Simulation summary

crystal & space group & experiment & functional & result \\
\hline
orthorhombic FrAmNb2O7 & Pmc2_1 & - & r2SCAN meta-GGA & americium 6d occupation number per atom 1.1; mean energy of the filled americium 6d states measured from the valence band edge -4.53 eV; americium 5f occupation number per atom 6.2; mean energy of the filled americium 5f states measured from the valence band edge -0.69 eV; niobium 4d occupation number per atom 2.5; mean energy of the filled niobium 4d states measured from the valence band edge -5.24 eV \\
trigonal cobalt aluminate & P3m1 & CoAl2O4 (spinel, Fd-3m): ordered moment 1.9 μB (for Co, collinear, along [001]) & HSE06 hybrid DFT & size of the largest magnetic moment inside any cobalt atomic sphere 2.57 Bohr magnetons \\
orthorhombic Zr3Ta & Pmmn & - & r2SCAN meta-GGA & volume-specific absorption cross-section σ_abs/V of a small sphere in H₂O (400–700 nm) 14 μm²/μm³; volume-specific absorption cross-section σ_abs/V of a small sphere in H₂O (700–1350 nm) 4.3 μm²/μm³ \\
triclinic C14H12F3NO4 & P-1 & - & r2SCAN+rVV10 shifted to the HSE06 gap & n(0) 1.75; clamped-ion dielectric permittivity ε(∞) 3.05; index of refraction at 589 nm 1.84; birefringence Δn at long wavelengths 0.514; birefringence (λ = 589 nm) 0.685; direct-transition absorption onset at α = 1 × 10⁴ cm⁻¹ 3.27 eV \\